DFT results

Formula  System  Functional  Remark  log10 of the Cu(111)/SiOCH uptake rate ratio at 150 °C  log10 of the Cu(111)/SiOCH uptake rate ratio at 250 °C  log10 of the Cu(111)/SiOCH uptake rate ratio at 350 °C
bare Cu(111) versus methylated amorphous SiO2 (a model of SiOCH), with 2.8 Si-CH3 and 1.4 OH per nm²  initial uptake of RuO4 after the inhibitor (dimethylamino)trimethylsilane (100 Pa; a full layer wherever it stays), precursor at 10 Pa  transition-state theory on r2SCAN+rVV10 (no better than guessing on published processes)  this method missed its lab check on sticking probabilities; first steps on ideal surfaces, not a film's selectivity; one patch of a glass that a learned potential made; the slab may have a lower form; this approach missed its lab check on selectivity; uptake on Cu(111) may be too high; uptake on SiOCH is rough  12.6  11.0  10.7